{"formula": "rhombohedral potassium hexafluorotantalate (KTaF₆)", "sg": "R3̄m", "xc": "PBEsol", "ΔE_f [eV atom⁻¹]": -3.26}
{"formula": "tetragonal Li₂TlPO₄", "sg": "I4̄2m", "case": "-1% [100] uniaxial strain", "xc": "LDA+SOC", "elastic strain energy [meV/atom]": 0.203, "stress along the uniaxial loading direction (positive for tension) [GPa]": -0.553}
{"formula": "tetragonal FeCoPd₂P₂", "sg": "P4̄m2", "xc": "r2SCAN", "unit-cell edge length a [Å]": 3.608, "lattice parameter c [Å]": 5.766, "ρ [g/cm³]": 8.618, "mean NN distance [Å]": 2.225, "average distance from Co to its 4 nearest neighbors [Å]": 2.185}
{"formula": "hexagonal Zr₃CoNi₂Zn₃", "sg": "P6̄2m", "xc": "PET-OMat-S (machine-learned potential)", "remark": "without LO-TO splitting", "highest phonon wavenumber at q = 0 (without LO–TO splitting) [cm^-1]": 224}